At the PBEsol level, the hafnium titanium oxide HfTiO4 in I-4m2 (+2% biaxial strain parallel to (001), zero out-of-plane strain) shows a lowest zone-centre optic mode frequency (negative when imaginary) of -198.6 cm⁻¹, an average ε∞ of 5.465, a n∞ (orientational average) of 2.338 and a refractive index difference ne − no of -0.132. Experimentally, HfTiO4 (orthorhombic, Pbcn) has a refractive index of 2.2 (film, at 550 nm, annealed, XPS Hf:Ti 0.38:0.62).
According to PBE, the lanthanum niobium oxide LaNbO4 in I41/a (+1.5% (001) biaxial strain) has a lowest zone-centre optic mode frequency (negative when imaginary) of 99.09 cm⁻¹.
According to PBE, InGaPSb in Pmm2 (-2.4% biaxial strain parallel to (001), zero out-of-plane strain) has a lowest zone-centre optic mode frequency (negative when imaginary) of 42.07 cm⁻¹.
At the PBEsol level, WMo2Si6 in C222 (-1.5% uniaxial strain along [010]) shows a lowest zone-centre optic mode frequency (negative when imaginary) of 170.8 cm⁻¹.
At the GFN1-xTB (tight binding) level, the lithium copper zirconium sulfide LiCuZr4S8 in F-43m shows a lowest zone-centre optic mode frequency (negative when imaginary) of 66.23 cm⁻¹.
At the WC level, B2 TiZn in Pm-3m (+1.6% biaxial strain in the (001) plane) shows a lowest zone-centre optic mode frequency (negative when imaginary) of 231.3 cm⁻¹.
According to PBE, orthorhombic tridymite (SiO2) in C2221 has a lowest zone-centre optic mode frequency (negative when imaginary) of 46.88 cm⁻¹, an average ε∞ of 2.192 and a n∞ (orientational average) of 1.481. Experiment gives SiO2 (amorphous) an electronic permittivity of 2.25. Experiment gives SiO2 (quartz, P3121) a refractive index of 1.544 (at 589 nm, birefringent).
At the SevenNet-0 (machine-learned potential) level, the tantalum niobium sulfide TaNbS5 in I4mm shows a lowest zone-centre optic mode frequency (negative when imaginary) of -93.71 cm⁻¹.
At the EAM (force field) level, Fe4Co5Ni in P4/mmm shows a lowest zone-centre optic mode frequency (negative when imaginary) of 88.46 cm⁻¹.
According to PET-MAD-S 1.6 (machine-learned potential), Sc4AsN3 in Cm has a lowest zone-centre optic mode frequency (negative when imaginary) of 100.3 cm⁻¹.
According to MACE-MPA-0 (machine-learned potential), intermetallic Mn4Ga3Al in Pmmm has a lowest zone-centre optic mode frequency (negative when imaginary) of 100.0 cm⁻¹.
According to LDA, a two-dimensional (2D) nanosheet of lead selenide PbSe (+1% in-plane biaxial strain) has a lowest zone-centre optic mode frequency (negative when imaginary) of 11.82 cm⁻¹.
At the PBEsol+D3 level, trigonal Se in P3221 shows a lowest zone-centre optic mode frequency (negative when imaginary) of 137.1 cm⁻¹.
According to RPBE, a two-dimensional (2D) nanosheet of calcium lead iodide CaPb3I8 (+3% in-plane biaxial strain) has a lowest zone-centre optic mode frequency (negative when imaginary) of 24.05 cm⁻¹.
At the r2SCAN level, intermetallic NbNiAl2 in I4/mmm shows a lowest zone-centre optic mode frequency (negative when imaginary) of 137.4 cm⁻¹.
According to r2SCAN, cubic antiperovskite Ba3NAs (uniaxially strained by -0.5% along [111]) has a lowest zone-centre optic mode frequency (negative when imaginary) of -191.2 cm⁻¹.
According to MACE-MPA-0 (machine-learned potential), the niobium zirconium oxide NbZr2O6 in P-3m1 has a lowest zone-centre optic mode frequency (negative when imaginary) of 89.46 cm⁻¹.
At the GFN1-xTB (tight binding) level, Ge3Si in P-6m2 (uniaxially strained by -1% along [0001]) shows a lowest zone-centre optic mode frequency (negative when imaginary) of 43.07 cm⁻¹.
At the PET-OMAD-S (machine-learned potential) level, Cd6HgSeTe6 in Cm shows a lowest zone-centre optic mode frequency (negative when imaginary) of 20.64 cm⁻¹.
According to LDA, SiGeO4 in Cmmm has a lowest zone-centre optic mode frequency (negative when imaginary) of 182.7 cm⁻¹.
At the PBEsol level, Ge3Si5 in Cmm2 (uniaxially strained by +0.8% along [010]) shows a lowest zone-centre optic mode frequency (negative when imaginary) of 84.69 cm⁻¹.
At the PBEsol+U level, the lead zinc telluride PbZnTe2 in P-4m2 shows a lowest zone-centre optic mode frequency (negative when imaginary) of 33.69 cm⁻¹, an average ε∞ of 10.67 and a n∞ (orientational average) of 3.267.
According to PBEsol+D3(BJ), Al2AsSb in R3m (under +1.2% shear between [0001] and [1-100]) has a lowest zone-centre optic mode frequency (negative when imaginary) of 54.05 cm⁻¹.
At the PET-MAD-S 1.6 (machine-learned potential) level, Pb3Zn2SeTe4 in C2/m shows a lowest zone-centre optic mode frequency (negative when imaginary) of -50.18 cm⁻¹.
According to PET-MAD-S 1.6 (machine-learned potential), Cs2ZrF4I2 in P4/mmm has a lowest zone-centre optic mode frequency (negative when imaginary) of 38.45 cm⁻¹.
At the SevenNet-l3i5 (machine-learned potential) level, the strontium bismuth copper oxide SrBiCuO3 in Cmcm shows a lowest zone-centre optic mode frequency (negative when imaginary) of -235.1 cm⁻¹.
According to LDA, the tin silicide SnSi5 in P3m1 (+2.4% biaxial strain parallel to (0001), zero out-of-plane strain) has a lowest zone-centre optic mode frequency (negative when imaginary) of 71.40 cm⁻¹.
At the r2SCAN level, the scandium gallium nitride Sc5GaN6 in P-6m2 shows a lowest zone-centre optic mode frequency (negative when imaginary) of 130.4 cm⁻¹.
According to PBE, the lithium tantalum niobium sulfide Li2TaNbS6 in R3 (+2% (0001) biaxial strain) has a lowest zone-centre optic mode frequency (negative when imaginary) of 64.34 cm⁻¹.
At the r2SCAN level, intermetallic La5In3 in P63/mcm shows a lowest zone-centre optic mode frequency (negative when imaginary) of -44.36 cm⁻¹.
At the MACE-MPA-0 (machine-learned potential) level, the platinum cobalt nickel silicide PtCoNiSi6 in I4mm shows a lowest zone-centre optic mode frequency (negative when imaginary) of 58.57 cm⁻¹.
According to PBE, the vanadium silicide VSi2 in Fddd has a lowest zone-centre optic mode frequency (negative when imaginary) of 197.0 cm⁻¹.